Calculated properties

formula & theory & result \\
\hline
H3C–Si(O)(O)–Si–OH dimers at +1% strain & PBE & strain and steric energy 0.88 eV per dimer; ionisation energy 3.97 eV \\
silicon dimer terminated by H₂N– (left) and –H (right) at a strain of −0.5% & PBE & strain and steric energy 0.06 eV per dimer; ionisation energy 4.05 eV \\
H₃CO–Si(O)(O)–Si(O)–NH₂ dimer under +1.5% strain & PBE & strain and steric energy 1.33 eV per dimer; ionisation energy 3.87 eV \\
H–Si–O–Si(O)–CH3 dimers at +1% strain & PBE & strain and steric energy 0.70 eV per dimer \\
HO–Si(CH₂)(O)–O–Si–CCH dimer configuration under an applied strain of +0.5% & PBE & strain and steric energy 1.41 eV per dimer \\
surface with H–Si–NH–Si(O)–H dimers at a strain of −1% & PBE & strain and steric energy 0.94 eV per dimer; ionisation energy 3.99 eV \\
HS-Si-NH-Si(O)-PH₂ dimer structure & PBE & strain and steric energy 1.12 eV per dimer \\
Si–Si(O)(O) dimer terminated by H₃C– (left) and –F (right) at a strain of −0.5% & PBE & strain and steric energy 0.75 eV per dimer; ionisation energy 4.84 eV \\
NC–Si–NH–Si–H surface dimer & PBE & strain and steric energy 0.21 eV per dimer; ionisation energy 6.08 eV \\
H–Si–NH–Si(CH₂)(O)–F dimer model subjected to −1% strain & PBE & strain and steric energy 1.42 eV per dimer; ionisation energy 4.37 eV \\